Ga4Mg7Sr3 (C2/m, monoclinic) by r²SCAN => bandwidth of hyperbolic dispersion 0.00 eV, absorptive part ε2 of the interband dielectric function averaged from 800 to 2500 nm 42
IrCoTiHf (F-43m, cubic) by r²SCAN => C11 284 GPa, C12 144 GPa, C44 82.8 GPa